DFT results

With GGA-PBEsol, we obtain for NaPbCl3 (Pm, No. 6) (remark: without LO-TO splitting) a highest optical phonon frequency at Γ of 209 cm-1.
With GGA-PBEsol, we obtain for CsPbAlCl6 (P312, No. 149) (remark: without LO-TO splitting) a highest optical phonon frequency at Γ of 338 cm-1.
Calculations on Zr2Nb2CoIrSi4 (C222) with MACE-MPA-0 (machine-learned potential) (remark: without LO-TO splitting) yield a highest optical phonon frequency at Γ of 490 cm-1.
With GGA-PBEsol, we obtain for PtAs2 (C2/c, No. 15) (remark: without LO-TO splitting) a highest optical phonon frequency at Γ of 290 cm-1.
With GGA-PBEsol, we obtain for MgHg2S3 (P3m1) (remark: without LO-TO splitting) a highest optical phonon frequency at Γ of 353 cm-1.
With PET-OMat-S (machine-learned potential), we obtain for Cs2BaCl4 (I4/mmm) (remark: without LO-TO splitting) a highest optical phonon frequency at Γ of 214 cm-1.
Calculations on MgY3S (Pm-3m, No. 221) with HSE06 (remark: without LO-TO splitting) yield a highest optical phonon frequency at Γ of 396 cm-1.
Calculations on LaZnN (P42/mmc, No. 131) with MACE-MPA-0 (machine-learned potential) (remark: without LO-TO splitting) yield a highest optical phonon frequency at Γ of 542 cm-1.
Calculations on MgCu4S3Te2 (R3m) with GGA-PBEsol (remark: without LO-TO splitting) yield a highest optical phonon frequency at Γ of 341 cm-1.
Calculations on HfRuNiAl (F-43m) with optB86b-vdW (remark: without LO-TO splitting) yield a highest optical phonon frequency at Γ of 281 cm-1.
Calculations on SnGe3Si6 (R3m, No. 160) (+2.4% equibiaxial strain in (0001)) with GGA-PBEsol (remark: without LO-TO splitting) yield a highest optical phonon frequency at Γ of 461 cm-1.
With SevenNet-l3i5+D3(BJ) (machine-learned potential), we obtain for CaAs2S4 (R-3m) (remark: without LO-TO splitting) a highest optical phonon frequency at Γ of 336 cm-1.